Simulation summary

the reaction Rh(acac)3* → Rh(CH3C(O)CHC(CH2)O)(acac)2* + H* on Rh(111) precovered with 15.9 Si per nm², 1.57 nm² cell, acac: acetylacetonate / rev-vdW-DF2 (remark: this method missed its lab check on clean surfaces' barriers; it binds differently on the clean surface; the clean surface's cell may differ in width) / E_TS(covered) − E_TS(clean), both relative to the gas phase: 3.02 eV
dissociation of adsorbed N2H4 to adsorbed NH2NH and H on Ru(0001) with 1.9 preadsorbed acetylacetonate ligands per nm², 1.59 nm² cell, acac: acetylacetonate / rev-vdW-DF2 (remark: this method missed its lab check on clean surfaces' barriers; the barrier may be far too high, as the path may not begin at the reactant's lowest pose; the clean surface's cell may differ in width) / E_TS(covered) − E_TS(clean), both relative to the gas phase: 0.03 eV